First-principles data

1. alpha-Ti [P63/mmc], (0001) surface, 9.3 Å film: SCAN density of states within about 0.2 eV of the Fermi level 1.599 states/eV per atom
2. rocksalt scandium antimonide, (001) surface plane, slab thickness = 11.8 Å: WC density of states within about 0.2 eV of the Fermi level 0.177 states/eV per atom
3. MoRuSi [F-43m], (110) surface, 8.1 Å film: DFT-LDA density of states within about 0.2 eV of the Fermi level 0.750 states/eV per atom
4. Ca2P [R-3m]: GGA-PBEsol density of states within about 0.2 eV of the Fermi level 0.624 states/eV per atom, mean Fermi velocity 2.916 10⁵ m/s
5. Ti2NbN3 [I4/mmm]: r2SCAN+rVV10 density of states within about 0.2 eV of the Fermi level 0.409 states/eV per atom
6. HfCo, (110) slab, around 9 angstroms thick, outermost hafnium swapped out for gallium: GGA-PBEsol density of states within about 0.2 eV of the Fermi level 0.737 states/eV per atom, spin polarisation near the Fermi level -16.18 %, largest spin moment on one atom 0.775 μB
7. CoNiB2 [P21/m]: DFT-LDA density of states within about 0.2 eV of the Fermi level 0.466 states/eV per atom
8. ZrNbC2 [R-3m]: GGA-PBE density of states within about 0.2 eV of the Fermi level 0.325 states/eV per atom, mean Fermi velocity 6.201 10⁵ m/s
9. tetragonal WSi2 [I4/mmm], (001) surface, 15.6 Å film: revPBE density of states within about 0.2 eV of the Fermi level 0.357 states/eV per atom
10. WMo2 [C2/m], (010) surface, 6.6 Å film: vdW-DF2 density of states within about 0.2 eV of the Fermi level 0.991 states/eV per atom
11. LaRu2P2 [I4/mmm], (101) surface plane, slab thickness = 3.8 Å: GGA-PBE density of states within about 0.2 eV of the Fermi level 1.192 states/eV per atom
12. VNbS4 [Cmmm]: vdW-DF-cx density of states within about 0.2 eV of the Fermi level 0.639 states/eV per atom
13. TiN [P-6m2], (11-20) surface, 10.1 Å film: GGA-PBE density of states within about 0.2 eV of the Fermi level 0.653 states/eV per atom
14. CSi2 [P-3m1], (10-10) surface plane, slab thickness = 5.5 Å: GGA-PBEsol density of states within about 0.2 eV of the Fermi level 0.320 states/eV per atom
15. molybdenum phosphide (MoP), (10-10) slab, approximately 8 Å thick: DFT-LDA density of states within about 0.2 eV of the Fermi level 0.662 states/eV per atom
16. BaCuSbF [P4/nmm], (100) surface, 6.8 Å film: GGA-PBE density of states within about 0.2 eV of the Fermi level 0.611 states/eV per atom